Simulation summary

1. Co₂PtNi (P4/mmm), under biaxial strain of -2.4% in the (001) plane: PBEsol+SOC calculated energy band gap 0.0 eV